[r2SCAN meta-GGA] SrPbTeO6 (P312, #149): formation enthalpy = -1.70 eV/atom
[DFT (PBEsol)] YFe2Al2 (I4/mmm, #139), ferromagnetic configuration: a-axis length = 4.030 Å, lattice parameter c = 9.774 Å, crystallographic density Dx = 5.326 g/cm^3, mean NN distance = 2.413 Å
[r²SCAN+rVV10] FeBr3 (iron(III) bromide) (R-3, #148), under an applied pressure of 1 GPa: average volume per atom = 25.8 Å³ per atom
[PBEsol+D3(BJ)] C4O6 (P21/c, #14): CBM effective mass = 0.77 m₀
[WC] NaLaSi2O6 (P4/mmm): calculated Eg = 3.19 eV
[r²SCAN+rVV10] SbS (P63/mmc): mean density of states in a window of roughly ±0.2 eV centred on EF = 0.415 states/eV per atom, average Fermi velocity = 9.284 10⁵ m/s
[PET-OMat-S (machine-learned potential)] Ti2NbMoC3 (Cm, #8): formation enthalpy = -0.65 eV/atom
[HSEsol] CdMnGe (P4/nmm, #129), fixed CdMnSi cell: net magnetic moment μ = 0.00 μB per atom
[DFT (PBEsol)] Cu2NiAl2B2 (Cmmm, #65): crystallographic density Dx = 5.812 g/cm^3, mean NN distance = 2.123 Å, a-axis length = 3.014 Å, b-axis length = 15.79 Å, lattice parameter c = 3.138 Å, average nearest-neighbor distance at the 6-coordinate Cu site = 2.294 Å
[rSCAN] MnFePtNi (P4mm, #99) (remark: not the ground state): mean density of states in a window of roughly ±0.2 eV centred on EF = 0.762 states/eV per atom, average Fermi velocity = 3.028 10⁵ m/s, spin polarization ratio near the Fermi energy = -63.95 %, maximum atom-resolved spin moment = 3.852 μB
[DFT (PBEsol)] NbWTe4, nanosheet, uniaxial ΔL/L0 = +0.5% along the in-plane direction orthogonal to a shortest lattice vector: mean density of states in a window of roughly ±0.2 eV centred on EF = 0.715 states/eV per atom, strain energy = 0.216 meV per atom, uniaxial membrane stress (negative in compression) = 0.393 N/m
[DFT (PBEsol)] Ag3Al5 (Cm, #8), (001) biaxial strain, ε = -1%: mean density of states in a window of roughly ±0.2 eV centred on EF = 0.255 states/eV per atom, strain energy = 1.746 meV per atom, average in-plane stress (tensile positive) = -1.692 GPa
[r²SCAN+SOC] Hf2VRu (P4/mmm, #123) (remark: not the ground state): net magnetic moment μ = 0.70 μB per atom
[HSE06 hybrid DFT] AlBNP (C2/m), at 10 GPa: calculated direct band gap = 2.322 eV, hole conductivity effective mass (directional harmonic mean) = 0.542 m₀
[r²SCAN+D3(BJ)] SeOH2 (Pca21, #29) (remark: doubtful): hole conductivity effective mass (directional harmonic mean) = 3.261 m₀
[PET-MAD-S 1.6 (machine-learned potential)] Ag3AuIn8 (I4122): bulk modulus B = 56 GPa